Simulation summary

r²SCAN run on NiGe₂ (#225), neutral hydrogen at an interstitial site (Hᵢ), supercell size: 24 atoms finished: largest host-atom relaxation distance = 0.170 Å